Ge2O5Sn in #2 / r2SCAN / magnetic moment per atom: 0.00 Bohr magnetons per atom
AlB2-type B2Tb / r2SCAN / formation energy per atom: -0.62 eV atom⁻¹